DFT results

According to r²SCAN+rVV10, EuGa2Se4 in Cccm has a selenium 4p occupation number per atom of 4.5 and a selenium 4p band centre (filled states only, valence band top at zero) of -3.93 eV.
At the r2SCAN level, EuFSbZn in P4/nmm shows a europium 5d occupation number per atom of 1.1, a europium 5d band centre (filled states only, valence band top at zero) of -5.51 eV, a europium 4f occupation number per atom of 7.0, a europium 4f band centre (filled states only, valence band top at zero) of -0.10 eV, a zinc 3d occupation number per atom of 10 and a zinc 3d band centre (filled states only, valence band top at zero) of -8.13 eV.
At the r2SCAN level, GaInLaSn in Pmmm shows a lanthanum 5d occupation number per atom of 2.5, a barycentre of the filled part of the La 5d band referenced to the Fermi energy of -2.42 eV, a lanthanum 4f occupation number per atom of 0.2, a barycentre of the filled part of the La 4f band referenced to the Fermi energy of -1.25 eV, an indium 5s occupation number per atom of 1.2 and a barycentre of the filled part of the In 5s band referenced to the Fermi energy of -5.14 eV.
According to r²SCAN+rVV10, Cl10LiNb2OTe4 in P1 has a tellurium 5p occupation number per atom of 3.7, a barycentre of the filled part of the Te 5p band referenced to the Fermi energy of -3.15 eV, a chlorine 3p occupation number per atom of 5.4 and a barycentre of the filled part of the Cl 3p band referenced to the Fermi energy of -3.97 eV.